Simulation summary

Q: What does r2SCAN+D3(BJ) give for VSSe (P63mc)?
A: The lowest optical-branch frequency at the BZ center (negative for an imaginary mode) is 30.09 1/cm.

Task: estimate the HSE06+D3(BJ) result for orthorhombic Y2SeO5 (Aem2, no. 39).
Answer: lowest optical-branch frequency at the BZ center (negative for an imaginary mode) -90.57 1/cm

Task: estimate the HSE06 result for tetragonal Mn2AlPb (I4mm, no. 107) (remark: doubtful: differences from other cells or methods may come from unequal k-meshes, smearings or other settings).
Answer: lowest optical-branch frequency at the BZ center (negative for an imaginary mode) 67.92 1/cm

Task: estimate the vdW-DF2 result for hcp Al (+1.6% uniaxial strain along [0001]).
Answer: lowest optical-branch frequency at the BZ center (negative for an imaginary mode) 108.1 1/cm

Task: estimate the GGA-PBEsol result for tetragonal CaIr2As2 (I4/mmm, no. 139).
Answer: lowest optical-branch frequency at the BZ center (negative for an imaginary mode) 93.57 1/cm

Task: estimate the GGA-PBEsol result for rhombohedral ordered Cd0.2Hg0.8Te (R3m, no. 160).
Answer: lowest optical-branch frequency at the BZ center (negative for an imaginary mode) 16.45 1/cm, average lattice thermal conductivity at 300 K 1.703 W m-1 K-1, in-plane (⊥ c) lattice thermal conductivity at 300 K 1.850 W m-1 K-1 and lattice thermal conductivity (κ_xx + κ_yy + κ_zz)/3 at 300 K with one isotope per element 1.712 W m-1 K-1

Q: What does HISS give for cubic Mn2FeSi (F-43m, no. 216) (remark: not the ground state; doubtful: the cell isn't fully relaxed)?
A: The lowest optical-branch frequency at the BZ center (negative for an imaginary mode) is -446.3 1/cm.

Task: estimate the PET-OMAD-S+D3(BJ) (machine-learned potential) result for rhombohedral ordered Cd0.6Hg0.4Se (R3m, no. 160).
Answer: lowest optical-branch frequency at the BZ center (negative for an imaginary mode) 15.75 1/cm

Task: estimate the HSE06+D3(BJ) result for orthorhombic AsOF (Pna21, no. 33) (+2% uniaxial strain along [001]).
Answer: lowest optical-branch frequency at the BZ center (negative for an imaginary mode) 49.65 1/cm

Task: estimate the EAM (force field) result for cubic TiNiCuAl (F-43m, no. 216) (+1% biaxial strain in the (001) plane, other dimensions held).
Answer: lowest optical-branch frequency at the BZ center (negative for an imaginary mode) 154.7 1/cm

Task: estimate the HSE06 result for tetragonal NbIr2Cu (P4/mmm, no. 123).
Answer: lowest optical-branch frequency at the BZ center (negative for an imaginary mode) 97.20 1/cm

Q: What does GAM give for cubic CrSn4 (Im-3m, no. 229)?
A: The lowest optical-branch frequency at the BZ center (negative for an imaginary mode) is 20.39 1/cm.

Task: estimate the Stillinger-Weber (force field) result for orthorhombic HgZn3STe3 (Amm2, no. 38).
Answer: lowest optical-branch frequency at the BZ center (negative for an imaginary mode) 56.86 1/cm

Q: What does r²SCAN give for rhombohedral CdSnSSe (R-3m, no. 166) (on the lattice of PbSnSSe)?
A: The lowest optical-branch frequency at the BZ center (negative for an imaginary mode) is -89.37 1/cm.

Task: estimate the r²SCAN result for orthorhombic MgPb2SSe2 (Cmc21, no. 36).
Answer: lowest optical-branch frequency at the BZ center (negative for an imaginary mode) 34.74 1/cm

Task: estimate the PET-OMat-S (machine-learned potential) result for HfPtNiSi2 (I-4m2).
Answer: lowest optical-branch frequency at the BZ center (negative for an imaginary mode) 93.73 1/cm

Task: estimate the PET-OMAD-S (machine-learned potential) result for ScRhCuSi (F-43m).
Answer: lowest optical-branch frequency at the BZ center (negative for an imaginary mode) 101.2 1/cm

Task: estimate the r²SCAN result for MnWB4 (Immm) (remark: doubtful).
Answer: lowest optical-branch frequency at the BZ center (negative for an imaginary mode) 128.9 1/cm

Task: estimate the GGA-PBEsol result for orthorhombic NbWAl (Imma, no. 74).
Answer: lowest optical-branch frequency at the BZ center (negative for an imaginary mode) 79.21 1/cm

Q: What does GGA-PBEsol give for tetragonal Co4Rh (I4/m, no. 87) (+2% biaxial strain in the (001) plane)?
A: The lowest optical-branch frequency at the BZ center (negative for an imaginary mode) is 160.7 1/cm.

Q: What does r²SCAN give for rhombohedral Li7TaO6 (R3, no. 146)?
A: The lowest optical-branch frequency at the BZ center (negative for an imaginary mode) is 188.5 1/cm, the average high-frequency dielectric constant is 3.236, the directionally averaged long-wavelength refractive index is 1.799 and the birefringence Δn (n_e − n_o) is 0.039.

Q: What does GGA-PBEsol give for tetragonal BaZnCd3 (I4mm, no. 107)?
A: The lowest optical-branch frequency at the BZ center (negative for an imaginary mode) is 56.34 1/cm.

Q: What does HSE06 give for CsNa2P (Pmmn)?
A: The lowest optical-branch frequency at the BZ center (negative for an imaginary mode) is 40.03 1/cm.

Q: What does SevenNet-0 (machine-learned potential) give for tetragonal Zr2TiCu (P4/mmm, no. 123) (+3% biaxial strain in the (100) plane, other dimensions held)?
A: The lowest optical-branch frequency at the BZ center (negative for an imaginary mode) is 62.72 1/cm.